First-principles data

Calculations on a neutral Ca vacancy in Ca2NBr in R-3m (28-atom cell) with PBE0@PBE yield a theoretical widest gap near the Fermi level of 2.386 eV, a theoretical gap between filled and empty levels of 1.602 eV, a net spin moment of the cell of 2 μB and a largest spin moment on one atom of 0.190 μB.